Simulation summary

## Fr5InCl6 (space group C2/m)
r2SCAN+rVV10 results
volume per atom: 41.7 Å³/atom

## InHf₄Te₈ (space group R3̄m)
r2SCAN+rVV10 results
volume per atom: 32.9 Å³/atom